First-principles data

PET-MAD-S 1.6+D3(BJ) (machine-learned potential) gives Ba2AuSb (R-3m) a volume of 34.3 Å³ per atom. DD-RSH-CAM predicts that Ga3Al2As5 (Imm2) has a calculated band gap of 2.00 eV. In the lab, Al0.40Ga0.60As (alloy, F-43m) shows a band gap of 1.92 eV (film, 296 K, band-edge photoluminescence peak energy, composition by AES). DFT-PBEsol gives hexagonal Ti₂RhPtGa₂ (P-6m2) (ε_biax = +0.8% in the (0001) plane) a density of states within about 0.2 eV of the Fermi level of 0.539 states/eV per atom, an energy relative to the unstrained cell of 1.937 meV/atom and a mean in-plane stress, positive in tension of 2.765 GPa. DFT-r2SCAN predicts that trigonal ZnHfN₂ (P3m1) (remark: without LO-TO splitting) has a highest zone-center phonon of 708 cm⁻¹. MACE-MPA-0 (machine-learned potential) gives Ni3PdTl8 (Pm-3m) a longitudinal speed of sound in a polycrystal of 2.449 km/s, a transverse speed of sound in a polycrystal of 1.205 km/s and an elastic Debye temperature of 140.4 K. WC gives tetragonal La₂PtGa (P4/mmm) (remark: doubtful) a density of states within about 0.2 eV of the Fermi level of 0.603 states/eV per atom. PBE0 gives tetragonal calcium fluoroberyllate (CaBeF₄) (I4₁/a) a volume of 11.0 Å³ per atom. DFT-r2SCAN gives 27R-SiC (R3m) (-2% uniaxial strain along [0001]) a lowest optical phonon at the zone centre (negative if imaginary) of 104.4 cm⁻¹, a mean electronic relative permittivity of 6.576, a long-wavelength refractive index (mean over directions) of 2.564 and a birefringence (extraordinary less ordinary index) of 0.020. Experiment gives unstrained SiC (3C, F-43m) an electronic permittivity of 6.52. Experiment gives unstrained SiC (P63mc) a refractive index of 2.68 (single crystal, single value for birefringent crystal). Experiment gives unstrained SiC (moissanite, P63mc) a size of the birefringence of 0.043 (synthetic).